Within r2SCAN on HSE06 geometries, the strontium-carbon pair (SrHf–CO) in ordered Hf₀.₅Zr₀.₅O₂ (space group Pc, #7) (polar orthorhombic phase, Hf and Zr in alternate (001) planes, charge -1, spin 1/2, on the O site with 2 Hf and 1 Zr at a mean 2.11 Å, about C1 symmetry, nucleus: Zr with 7 O at 2.05 to 2.30 Å, 3.55 Å from the atom with the most spin) (remark: the isotropic part lacks core polarization; in a test radical the isotropic part was over 25% off the all-electron value) is found to have a Zr-91 spin-dipolar hyperfine constant A_dip (A∥ = A_iso + 2A_dip) of -1.30 MHz.
Cl on O's site next to F on O's site in monoclinic ZrO2 (space group P21/c) (charge +1, spin 1/2, on the O site with 3 Zr at a mean 2.09 Å and the O site with 3 Zr at a mean 2.09 Å, about C1 symmetry, nucleus: Zr with 7 O at 2.05 to 2.28 Å, 3.18 Å from the atom with the most spin) was studied in r2SCAN on HSE06 geometries (remark: hardly checked against measurements for such a metal; the orbital term is left out, and may be large; the isotropic part lacks core polarization; in a test radical the isotropic part was over 25% off the all-electron value), where its Zr-91 spin-dipolar hyperfine constant A_dip (A∥ = A_iso + 2A_dip) equals -4.10 MHz.